Calculated properties

With r2SCAN, we obtain for a neutral Zn vacancy in Sc2Ag2Zn15 in R-3m a change of the net moment by a vacancy of 0.00 μB.

With r2SCAN+rVV10, we obtain for a neutral vacant lead site in rock salt PbTe a change of the net moment by a vacancy of 0.00 μB.

Calculations on a neutral vacant rhodium site in MnRh$_{3}$ in Pm$\bar{3}$m, no. 221 with r2SCAN+rVV10 yield a change of the net moment by a vacancy of 0.00 μB.

With r2SCAN, we obtain for a neutral vacant germanium site in Zr$_{3}$GeN$_{2}$ in P6$_{3}$/mmc, no. 194 a change of the net moment by a vacancy of 0.00 μB.